Computed values

Task: estimate the DFT (PBEsol) result for CaMgTe₂ (P-4m2) (remark: doubtful: the cell and its end members may not have kept one structure).
Answer: ΔH_mix relative to MgTe (F-43m) and CaTe (F-43m) 24.09 meV/atom